{"formula": "Nb2ReWSe8", "sg": "Cm", "xc": "PET-OMat-S (machine-learned potential)", "remark": "doubtful: it includes the strain energy of another functional's geometry", "enthalpy of mixing ΔH_mix from the Pm end members NbReSe₄ and NbWSe₄ [meV per atom]": -13.25}